DFT results

LAK on r2SCAN geometries predicts that an O atom (bonded to 1 In, 1 Ga and 1 Zn; 2.91 Å from the defect) at an O vacancy holding one H (charge +1; as H on metal; the missing O was bonded to 2 In and 1 Ga; nearest metals In at 2.1 Å, In at 2.3 Å, Ga at 2.7 Å, Zn at 3.0 Å and Ga at 3.2 Å) in amorphous In-Ga-Zn oxide (In:Ga:Zn = 2:1:3) (remark: such values missed their lab check; a learned potential made the glass; includes a lasting rearrangement of the glass) has a ¹⁷O quadrupolar coupling constant C_Q of 5.11 MHz.
HSE06 on r2SCAN geometries gives an O atom (bonded to 2 In and 1 Ga; 3.60 Å from the defect) at an O vacancy with one H 3.7 Å away (charge -1; as H on metal; the missing O was bonded to 1 In, 1 Ga and 2 Zn; the metals nearest to the vacant site are Zn at 1.6 Å, In at 2.0 Å, In at 2.2 Å, Zn at 2.3 Å and Ga at 3.0 Å) in amorphous In-Ga-Zn oxide (In:Ga:Zn = 4:2:3) (remark: such values missed their lab check; a learned potential made the glass; it may ionize in a larger cell; metals trap two of the electrons, and in HSE06 such forms are almost never as stable as charge +1; the sign means little, as η is near 1) a ¹⁷O quadrupolar coupling constant C_Q of 5.29 MHz.
LAK on r2SCAN geometries predicts that an O atom (bonded to 2 In and 2 Ga at 1.88 to 2.29 Å) in In-Ga-Zn oxide (amorphous, 3:2:1 metal atomic ratio) (quenched sample no. 7, free of defects) (remark: such values missed their lab check; a learned potential made the glass) has a ¹⁷O quadrupolar coupling constant C_Q of 3.16 MHz.
HSE06 on r2SCAN geometries gives an O atom (bonded to 1 In and 2 Ga; 2.68 Å from the defect) at an O vacancy (charge +2; the missing O was bonded to 1 In and 2 Ga; nearest metals Ga at 2.4 Å, Ga at 2.6 Å, In at 2.6 Å, In at 3.0 Å and Ga at 3.1 Å) in amorphous indium gallium oxide with an atomic In:Ga ratio of 1:5 (remark: such values missed their lab check; a learned potential made the glass; includes a lasting rearrangement of the glass) a ¹⁷O quadrupolar coupling constant C_Q of 5.77 MHz.
HSE06 on r2SCAN geometries predicts that an O atom (bonded to 3 In and 1 Ga; 3.99 Å from the defect) at an O vacancy (charge 0; the missing O was bonded to 4 In; nearest metals In at 1.6 Å, In at 2.2 Å, In at 2.2 Å, In at 2.6 Å and In at 3.6 Å) in amorphous indium gallium oxide with an atomic In:Ga ratio of 2:1 (remark: such values missed their lab check; a learned potential made the glass) has a ¹⁷O quadrupolar coupling constant C_Q of -0.95 MHz.
HSE06 on r2SCAN geometries gives an O atom (bonded to 2 Ga and 1 Zn; 3.18 Å from the defect) at an O vacancy holding one H (charge -1; as H on metal; the missing O was bonded to 2 Ga and 1 Zn; nearest metals Ga at 1.4 Å, Ga at 1.8 Å, Zn at 2.8 Å, Ga at 3.2 Å and Ga at 3.3 Å) in amorphous gallium zinc oxide with an atomic Ga:Zn ratio of 5:1 (remark: such values missed their lab check; a learned potential made the glass; metals trap two of the electrons) a ¹⁷O quadrupolar coupling constant C_Q of 5.88 MHz.
r2SCAN gives an O atom (bonded to 2 In and 2 Ga; 3.85 Å from the defect) at interstitial H (charge -1; as H on metal; nearest metals Ga at 1.7 Å, In at 1.9 Å, Ga at 3.1 Å, Ga at 3.2 Å and In at 3.2 Å) in amorphous indium gallium oxide with an atomic In:Ga ratio of 1:2 (remark: such values missed their lab check; a learned potential made the glass; usually not the lowest form at this charge; includes a lasting rearrangement of the glass) a ¹⁷O quadrupolar coupling constant C_Q of -1.19 MHz and an EFG asymmetry parameter η of 0.78.
HSE06 on r2SCAN geometries predicts that an O atom (bonded to 3 In and 1 Zn; 3.75 Å from the defect) at interstitial H (charge -1; as a hydroxyl; nearest metals Zn at 2.2 Å, In at 2.3 Å, In at 2.4 Å, In at 2.6 Å and Zn at 2.7 Å) in amorphous In-Zn oxide (In:Zn = 2:1) (remark: such values missed their lab check; a learned potential made the glass; it may ionize in a larger cell; metals trap two of the electrons, and in HSE06 such forms are almost never as stable as charge +1; includes a lasting rearrangement of the glass) has a ¹⁷O quadrupolar coupling constant C_Q of 2.15 MHz.
HSE06 on r2SCAN geometries gives an O atom (bonded to 1 In and 3 Zn; 3.66 Å from the defect) at interstitial H (charge -1; as H on metal; nearest metals Zn at 1.6 Å, In at 2.2 Å, Zn at 2.4 Å, Zn at 3.1 Å and In at 3.3 Å) in amorphous In-Zn oxide (In:Zn = 1:2) (remark: such values missed their lab check; a learned potential made the glass; usually not the lowest form at this charge) a ¹⁷O quadrupolar coupling constant C_Q of 3.86 MHz.
r2SCAN with semicore states gives an O atom (bonded to 2 Ga and 1 Zn at 1.82 to 1.98 Å) in amorphous In-Ga-Zn oxide (In:Ga:Zn = 1:3:6) (defect-free, quenched sample 8) (remark: such values missed their lab check; a learned potential made the glass) a ¹⁷O quadrupolar coupling constant C_Q of 5.55 MHz.
r2SCAN gives an O atom (bonded to 2 Ga and 1 Zn; 3.99 Å from the defect) at interstitial H (charge -1; as H on metal; nearest metals Ga at 1.6 Å, Zn at 1.9 Å, Ga at 3.0 Å, Ga at 3.3 Å and Ga at 3.6 Å) in amorphous Ga-Zn oxide (Ga:Zn = 2:1) (remark: such values missed their lab check; a learned potential made the glass; usually not the lowest form at this charge; includes a lasting rearrangement of the glass) a ¹⁷O quadrupolar coupling constant C_Q of 5.48 MHz and an EFG asymmetry parameter η of 0.48.
r2SCAN gives an O atom (bonded to 1 In, 1 Ga and 2 Zn; 3.61 Å from the defect) at an O vacancy (charge 0; the missing O was bonded to 2 In and 1 Ga; nearest metals In at 1.5 Å, In at 2.0 Å, Ga at 2.1 Å, Ga at 3.2 Å and Zn at 3.4 Å) in In-Ga-Zn oxide (amorphous, 2:1:2 metal atomic ratio) (remark: such values missed their lab check; a learned potential made the glass; the sign means little, as η is near 1) a ¹⁷O quadrupolar coupling constant C_Q of -2.05 MHz and an EFG asymmetry parameter η of 0.94.